First-principles data

DFT (r2SCAN) run on AsGaSZn (R3m, #160) finished: V/N = 21 Å³ per atom
DFT (r2SCAN) run on CoMn2 (Cmcm, #63), (010) surface plane finished: specific surface energy = 2.3 J m⁻²
Boltzmann equation in the hybrid HSE06 run on spinel MnFe2O4 (Fd-3m) (remark: without scattering by spins) finished: HSE06 Boltzmann-transport lattice thermal conductivity anisotropy (highest/lowest direction) at 300 K = 1.00, lowest directional lattice thermal conductivity at 300 K from the Boltzmann transport equation with HSE06 = 14.88 W/(m K), Tr(κph)/3 at 300 K at the HSE06 level = 14.88 W/(m K)
DFT (r2SCAN) run on GeNTi2 (P63/mmc, #194), (10-11) surface plane finished: specific surface energy = 1.7 J m⁻²
an optimally tuned hybrid (PBE-based, with a spin-orbit correction) run on Bi2O4Sr (C2/m, #12) finished: calculated Eg^dir − Eg (optimally tuned hybrid) = 0.10 eV
r2SCAN+rVV10 run on InNi4Sc (F-43m, #216), (110) surface plane, ISPIN = 1 finished: workfunction = 4.2 eV
DD-RSH-CAM with spin-orbit coupling run on AgIn2PSe2 (I-4m2, #119) finished: calculated smallest vertical gap relative to the band gap Eg, both from DD-RSH-CAM = 0.00 eV
hybrid DFT (HSE06) run on Ca5ZnO6 (C2/m) finished: calculated bandgap energy = 5.2 eV
DFT (r2SCAN) run on CuIn3Se5 (C2221) finished: enthalpy of formation = -0.6 eV atom⁻¹
DFT (r2SCAN) run on Fe3Ir (P4/mmm, #123) finished: largest atom-resolved magnetic moment = 3.08 μB, magnetic polarization J = 2.18 T, absolute DOS spin polarization at EF = 12 %, energy gain of the FM state over the most stable alternative spin configuration = 171 meV per magnetic atom
r2SCAN+U run on Au2O4Zn (I41/amd, #141) finished: magnetic moment = 0.0 μB per atom
r2SCAN with independent particles and r2SCANh's gap, at long wavelengths run on O4Sn2Ti (P42/mbc, #135), gap: own, wavelength: 589, thickness: 500 finished: index of refraction n(λ → ∞) at the independent-particle level = 2.466, long-wavelength birefringence in the independent-particle approximation = 0.044